Calculated properties

LAK on r2SCAN geometries gives an O atom (neighbours In at 2.04 Å (which has 5 O), In at 2.12 Å (6 O), In at 2.23 Å (6 O), Zn at 2.25 Å (5 O); 3.05 Å from the defect) at an O vacancy (charge +2; the missing O was bonded to 2 In, 1 Ga and 1 Zn; nearest metals In at 2.3 Å, Zn at 2.5 Å, Ga at 2.8 Å, In at 2.8 Å and Ga at 3.0 Å) in amorphous In-Ga-Zn oxide (In:Ga:Zn = 1:1:2) (remark: such values missed their lab check; a learned potential made the glass) a NQCC C_Q for ¹⁷O of -3.45 MHz and an asymmetry parameter η of the electric field gradient tensor of 0.56.

r2SCAN+rVV10 gives Mg,W co-doped antipolar orthorhombic Pbca HfO<sub>2</sub> with 6.25% Mg and 6.25% W on the cation sites (0 GPa, Hf<sub>28</sub>Mg<sub>2</sub>W<sub>2</sub>O<sub>64</sub> quasirandom supercell, single configuration) an average effective coordination number of O of 3.4 and a mean bond length around O of 2.113 Å.

rev-vdW-DF2 predicts that Ir–ring bond cleavage in adsorbed Ir(cyclo[CH<sub>2</sub>CH<sub>2</sub>CHCHCH<sub>2</sub>CHCHCH]) on Ir(100), giving Ir* and cyclo[CH<sub>2</sub>CH<sub>2</sub>CHCHCH<sub>2</sub>CHCHCH]* (remark: this method missed its lab check; DFT didn't follow the whole path) has an activation energy from the adsorbed reactant of 1.08 eV.

r2SCAN predicts that zirconium diffusing by the vacancy mechanism in TiSi (space group Pnma) (substituting for Ti, with an Ti vacancy partner, cell setting b < c < a) has a Bader charge on Zr at the saddle point of 1.35 e, a Zr magnetic moment at the saddle point of 0 Bohr magnetons, a relaxation volume at the saddle point of 12.9 Å3, a minimum Zr-Si distance at the transition state of 2.63 Å and a minimum Zr-Ti distance at the transition state of 3.22 Å.

r2SCAN gives interstitial vanadium diffusion in zinc blende Si<sub>0.5</sub>Ge<sub>0.5</sub> (an ordered alloy, path: the lowest for long-range travel, charge 0) (remark: a change of spin could lower the barrier; not checked against measurements) an activation energy for migration under hydrostatic strain, volume change -1.5% of 1.426 eV, an activation energy for migration under hydrostatic strain, volume change +1.5% of 1.231 eV, an activation energy for migration in the most favorable orientation, (001) biaxial strain of -2% of 1.465 eV, an activation energy for migration in the most favorable orientation, (001) biaxial strain of +2% of 1.135 eV, an activation energy for migration in the most favorable orientation, uniaxially stressed along [110] to -1% strain of 1.337 eV and an activation energy for migration in the most favorable orientation, uniaxially stressed along [110] to +1% strain of 1.274 eV.

r2SCAN+rVV10 predicts that a free-standing (111)-cut slab of CaF₂-type CeO<sub>2</sub> (Fm-3m) containing 5 cation planes (equilibrium in-plane lattice, per-area values based on the as-cut area, adsorbate-free) (remark: not checked against measurements) has a surface energy per unit area (mean of both faces) of 1.0 J/m^2, an energy referenced to bulk c-fluorite (Fm-3m) of 316.8 meV per cation and an absolute difference in E<sub>vac</sub> between the top and bottom surfaces of 0.01 eV.

DD-RSH-CAM gives a silver interstitial in rutile MgF<sub>2</sub> (space group P4<sub>2</sub>/mnm) (remark: a lower state may be missing; the carriers may be the host's own; a charge may not be stable; a further charge may be stable; the guest may have taken a host atom's site; this method missed its lab check) an upper limit of the stable charge-state range of 3 e.

r2SCAN predicts that a periodically ordered alloy containing 1 C_Al per 8 Al lattice sites in AlN (space group P6<sub>3</sub>mc) (wurtzite-type Al<sub>7</sub>CN<sub>8</sub>, charge-neutral cell with Cm symmetry) has an average lattice parameter a referred to the host unit cell of 3.106 Å, a ⟨b⟩ of the host's cell of 3.047 Å, a mean c lattice constant per host cell of 4.875 Å, a mean cell angle β of the host's cell of 87.85 deg, an average angle γ of the host's unit cell of 119.38 deg and a C magnetic moment of 0.50 Bohr magnetons.

G0W0@ωB97X-D3(BJ)//ωB97X-D3(BJ) predicts that gaseous BH(NMe2)2 (name: bis(dimethylamino)borane) (remark: not checked against measurements) has an E<sub>B</sub> of occupied level 12 (numbered from the HOMO, degenerate levels grouped) of 20.4 eV, an E<sub>B</sub> of occupied level 13 (numbered from the HOMO, degenerate levels grouped) of 21.3 eV, an E<sub>B</sub> of occupied level 14 (numbered from the HOMO, degenerate levels grouped) of 22.9 eV and an E<sub>B</sub> of occupied level 15 (numbered from the HOMO, degenerate levels grouped) of 27.8 eV.

rev-vdW-DF2 predicts that the reaction CH3CH2I* → CH2CH2I* + H* on Mo(110) precovered with 8.9 Cl per nm² (1.12 nm² cell) (remark: this method missed its lab check on clean surfaces' barriers; the barrier may be too high, as the path starts above the reactants' lowest state; the layer rearranges into a higher form than its reference, and a lower one may exist) has an activation energy from the adsorbed reactant of 1.73 eV and a transition-state energy relative to the gas-phase reactant of 1.41 eV.

r2SCAN predicts that a Zn atom (neighbours O at 1.94, 2.00 and 2.04 Å; H at 1.58 Å; nearest metal Zn at 2.95 Å; 1.58 Å from the defect) at interstitial H (charge -1; as H on metal; nearest metals Zn at 1.6 Å, In at 1.9 Å, Zn at 2.4 Å, Zn at 3.1 Å and Zn at 3.4 Å) in amorphous In-Zn oxide (In:Zn = 1:3) (remark: not checked against measurements; a learned potential made the glass; usually not the lowest form at this charge; without the cell's charged background, about 0.2 eV higher per unit of positive charge; with the core hole its sign may differ) has an initial-state Zn 1s core-level shift (CLS) from the mean Zn binding energy in the defect-free film of 0.42 eV and an initial-state Zn 1s core-level shift (CLS) from the same atom's binding energy in the pristine structure of 0.59 eV.

rev-vdW-DF2 predicts that the band of the bend of SiH bonded to Ge and two Si (2 modes per cell) at the reacting site after the step B2H6(g) → BH3* + BH3(g) (at two bonded surface atoms (bare Ge and bare Ge)) on (110)-oriented silicon with hydrogen surface termination outside the reaction site (slab model with a cell area of 1.3 nm²) (remark: not checked against measurements; the product may have lower forms) has an I<sub>IR</sub> per cell (E ⊥ surface) of 1.0 km/mol.

DD-r2SCAN predicts that a zirconium dopant on an yttrium site neighboring an aluminum dopant on an yttrium site in cubic Y<sub>2</sub>O<sub>3</sub> (lowest formation energy configuration for each q) (remark: its two charges lie on unlike sites or axes; not checked against measurements) has a trap level E<sub>t</sub> − E<sub>v</sub> (+1/0) of 5.80 eV, a pressure coefficient of the energy separation from the VBM up to the (+1/0) level of 13 meV/GPa and a pressure coefficient of E<sub>C</sub> − ε(+1/0) of 16 meV/GPa.

r2SCAN+rVV10 predicts that the nonpolar orthorhombic Pbcn polymorph of Hf<sub>0.5</sub>Zr<sub>0.5</sub>O<sub>2</sub> in which Al occupies 3.12% of the metal positions and H occupies 1.56% of the anion positions (0 GPa, Zr<sub>16</sub>Hf<sub>15</sub>AlO<sub>63</sub>H quasirandom supercell, single configuration) (remark: not checked against measurements) has a relative energy with respect to the ferroelectric Pca2_1 phase of 83.8 meV per formula unit.

r2SCAN gives a Ga atom (bonded to 6 O; 3.49 Å from the defect) at an O vacancy (charge 0; the missing O was bonded to 4 In; nearest metals In at 1.7 Å, In at 2.3 Å, In at 2.6 Å, In at 2.7 Å and Ga at 2.9 Å) in a-InGaO (In:Ga = 3:1) (remark: such values missed their lab check; a learned potential made the glass; it may ionize in a larger cell) a ⁷¹Ga quadrupolar coupling constant C_Q of 20.5 MHz and an asymmetry parameter η of the electric field gradient tensor of 0.24.

r2SCAN+rVV10 predicts that the etch step (*N)SiF3 + COF2(g) → *N(COF) + SiF4(g) (COF2 breaking the last Si-N back bond; once the site has reacted with 2 HF) on β-Si<sub>3</sub>N<sub>4</sub>(0001) at surface densities of 6.0 F nm⁻² and 6.0 NH nm⁻² (lateral cell size: 1.50 nm²) (remark: not checked against measurements; a better way to the gas may need less) has an energy required to desorb the volatile reaction product of 0.37 eV.

r2SCAN+rVV10 gives the reaction ZrCp(NMe2)3 → Zr(C5H5)(NMe2)2* + NMe2* (dissociative adsorption) on bare Ge(100), with buckled dimers (p(2×2)) (1.28 nm² cell) (remark: not checked against measurements) a reaction energy with the separated reactants as the zero of energy, to the product of -2.09 eV and a ΔE<sub>rxn</sub> from the separated reactants to the product, at the most favourable site found of -2.87 eV.

r2SCAN gives cobalt on a rhodium site at an antiphase domain boundary lying on (110) in RhAl (space group Pm-3m) (fault vector 1/2[1-11], slid laterally off the ideal configuration) a cobalt Bader net charge at the nearest site to the fault plane of -1.29 e, a nearest-neighbor distance of Co on the site nearest the fault plane of 2.509 Å, a Bader charge of Co far from the fault of -1.30 e, a Co nearest-neighbour distance far from the fault plane of 2.535 Å and a V<sub>rel</sub> (far from the fault) of -2.6 Å3.

DD-r2SCAN gives a chlorine dopant on a carbon site neighboring an arsenic dopant on a silicon site in 4H-SiC (at h-C and h-Si lattice sites, total magnetization 0 μB for q = 0 and 1 μB for q = -1) (remark: depends on the cell's size) a mass-weighted displacement ΔQ between charge states 0 and -1 of 1.47 amu^½ Å and a ΔR<sub>max</sub> between charge states 0 and -1 of 0.25 Å.

rev-vdW-DF2 gives an ordered monolayer of the carboxylic acid C7HF5O2 (R-COOH → RCOO* + ½ H2, R = pentafluorophenyl) on (0001) face of bare cobalt (3.17 molecules/nm², 2 per cell) (remark: this kind of calculation missed its lab check) an adlayer thickness from the outermost atom of the uncoated surface to that of the adsorbates, disregarding hydrogen of 8.2 Å.

harmonic transition-state theory on r2SCAN+rVV10//rev-vdW-DF2 predicts that the reaction HCOOH* → HCO* + OH* on Ru(0001) precovered with 1.3 dmbd per nm² (1.59 nm² cell, dmbd: 2,3-dimethylbutadiene) (remark: the same calculation in rev-vdW-DF2 missed its lab check on clean surfaces' barriers) has a log10 of the rate constant of the forward reaction in s⁻¹ at 200 °C of 11.2, a log10 of the rate constant of the forward reaction in s⁻¹ at 300 °C of 11.4 and a log10 of the rate constant of the forward reaction in s⁻¹ at 400 °C of 11.6.

rev-vdW-DF2 on r2SCAN+rVV10 geometries gives one N2 molecule in amorphous-phase Ga<sub>2</sub>O<sub>3</sub> (at one cell's bottleneck, in a ring of 5 Ga and 5 O atoms, centred 1.44 Å from the nearest atom of the undisturbed glass, closest contact N to Ga 2.26 Å) (remark: not checked against measurements; a learned potential made the glass; bonds of the glass change; for the intact gas, which may also react with the glass; a lower path may be missing) an energy barrier for permeation from the gas phase to the highest saddle point on the most favourable path through the glass of 4.18 eV and an activation energy for diffusion, from the most stable site to the top of the easiest path through the glass of 3.00 eV.

r2SCAN predicts that an In atom (neighbours O at 2.12, 2.15, 2.17, 2.26 and 2.30 Å; nearest metal Ga at 3.23 Å; 1.9 Å from the defect) at an O vacancy with one H 2.0 Å away (charge 0; as H on metal; the missing O was bonded to 3 In and 1 Zn; the metals nearest to the vacant site are In at 1.9 Å, Ga at 1.9 Å, In at 2.5 Å, In at 3.0 Å and Zn at 3.0 Å) in In-Ga-Zn oxide (amorphous, 4:1:1 metal atomic ratio) (remark: a learned potential made the glass; the structure isn't a minimum in HSE06; it may ionize in a larger cell; this form is never the stable one in HSE06) has a local s spin magnetization inside the PAW sphere of 0.041 electrons, a p spin population ρ<sub>p</sub> inside the atom's PAW sphere of 0.040 electrons and a local d spin magnetization in the PAW sphere of 0.011 electrons.

PBEsol on HSE06 geometries predicts that a nitrogen dopant on an oxygen site neighboring a barium dopant on a hafnium site in monoclinic HfO<sub>2</sub> (charge +2, spin 1/2, on the O site with 3 Hf at a mean 2.08 Å, about C1 symmetry, nucleus: O with 1 N at 1.36 Å, 2 Hf at 2.15 to 2.27 Å and 1 Ba at 2.54 Å, 1.36 Å from the atom with the most spin) has an isotropic ¹⁷O HFCC of -5.56 MHz, an electron–nuclear dipolar coupling constant T for ¹⁷O (A∥ = A<sub>iso</sub> + 2T) of -25.3 MHz, a ¹⁷O C<sub>Q</sub> of -10.4 MHz and a Voronoi spin population of the atom of 0.148 electrons.

HSE06 gives a near-interface H_i at the Al<sub>0.25</sub>Ga<sub>0.75</sub>N(0001)/Al<sub>2</sub>O<sub>3</sub> interface (2.4 Å into the Al0.25Ga0.75N from interface 2, the N face, (000-1), of Al0.25Ga0.75N against Al2O3, bonded to 1 N at charge +1, bonded to 2 Al + 1 Ga at charge -1) (remark: one site in one model; shallow levels aren't counted) a charge state with minimum formation energy at the Al<sub>0.25</sub>Ga<sub>0.75</sub>N VBM of 1 e and a favored charge state under n-type-limit conditions, E<sub>F</sub> = E<sub>C</sub> of Al<sub>0.25</sub>Ga<sub>0.75</sub>N of -1 e.

r2SCAN on HSE06 geometries predicts that a hydrogen interstitial neighboring a beryllium dopant on a boron site in BN (space group F-43m) (charge -1, spin 1/2, about C3v symmetry, nucleus: Be with 1 H at 1.49 Å and 4 N at 1.64 to 1.68 Å, part of the defect, 1.49 Å from the atom with the most spin) (remark: this charge is never the stable one) has an isotropic hyperfine coupling constant for ⁹Be of 3.77 MHz, a ⁹Be anisotropic hyperfine parameter b (A∥ = a + 2b) of -1.39 MHz, a beryllium-9 nuclear quadrupole coupling constant (NQCC) of -0.26 MHz and a Voronoi spin population of the atom of 0.006 electrons.

r2SCAN + one-dimensional multiphonon theory with HSE06 coupling predicts that N on O's site next to Zn on Ga's site in InGaZnO4 (space group P2/m) (with its cations ordered, on the O site with 2 Ga + 2 Zn neighbours at a mean 1.99 Å, net spin 2 μB at charge +2 and 1 μB at charge +1, in a metastable form at charge +1) (remark: one charge is never the lowest (negative U); depends on where the coupling is taken; such values missed their lab check badly, and real capture can be far faster) has a σ<sub>p</sub>(T = 300 K) for direct multiphonon capture of a hole at a defect of charge +1 of 1.5e-20 cm².

HSE06 predicts that a hydrogen interstitial neighboring a hydrogen interstitial in θ-Al<sub>2</sub>O<sub>3</sub> (space group C2/m) (charge -1, spin 1/2, about C1 symmetry, nucleus: O with 3 Al at 1.76 to 1.83 Å, 2.53 Å from the atom with the most spin) (remark: this charge is never the stable one) has an isotropic ¹⁷O HFCC of -30.9 MHz, an electron–nuclear dipolar coupling constant T for ¹⁷O (A∥ = A<sub>iso</sub> + 2T) of -6.39 MHz, a ¹⁷O C<sub>Q</sub> of 3.63 MHz, a η<sub>Q</sub> of 0.32, a Voronoi spin population of the atom of 0.038 electrons and an integrated s spin density inside the atomic PAW sphere of 0.004 electrons.

LAK on r2SCAN geometries predicts that a Ga atom (bonded to 5 O; 3.39 Å from the defect) at an O vacancy (charge 0; the missing O was bonded to 1 In and 2 Ga; nearest metals Ga at 1.5 Å, In at 1.9 Å, Ga at 2.2 Å, Ga at 3.4 Å and Ga at 3.5 Å) in In-Ga-Zn oxide (amorphous, 3:2:1 metal atomic ratio) (remark: such values missed their lab check; a learned potential made the glass; the sign means little, as η is near 1) has a ⁷¹Ga quadrupolar coupling constant C_Q of 17.1 MHz.

r2SCAN gives a freestanding nanowire (growth direction [001], diameter 0.84 nm) of ZrSi<sub>2</sub> (space group Cmcm) (Zr<sub>4</sub>Si<sub>8</sub> per period, 12 atoms in total) (remark: magnetic here, unlike the bulk, perhaps spuriously) a mean change in bond length after relaxation, relative to the as-cut structure of -1.8 % and a largest center-to-center distance between atoms across the nanowire of 7.2 Å.

G0W0@r2SCAN + r2SCAN+rVV10 relaxation energies predicts that a phosphorus dopant on a magnesium site in ordered Mg<sub>0.75</sub>Cd<sub>0.25</sub>Te (space group P-43m) (atomically ordered alloy) (remark: spin-orbit coupling matters here, and is left out; a charge may not be stable; the host's gap may be too narrow; not converged with the cell's size; not checked against measurements) has a trap level E<sub>t</sub> − E<sub>v</sub> (+2/+1) of 0.50 eV and a trap level E<sub>t</sub> − E<sub>v</sub> (−1/−2) of 2.94 eV.

RPBE on rescaled r2SCAN geometries gives an unsupported 0.23-nm-thick nanosheet with (100) faces, made of HfN (space group Fm-3m) (1-atomic-layer slab, [001] transport direction, 300 K) (remark: not checked against measurements; functionals differ widely on its moments) a ballistic-limit G/W of 3.08 G₀/nm, a ballistic conductance per unit area of 1.05 ×10¹⁵ S/m², a Sharvin conductance per unit area relative to the bulk value of 1.00, a σ/σ<sub>bulk</sub> in the constant relaxation time approximation with τ = τ<sub>bulk</sub> of 0.501 and a majority-spin ballistic conductance fraction G<sub>maj</sub>/(G<sub>maj</sub> + G<sub>min</sub>) of 64 %.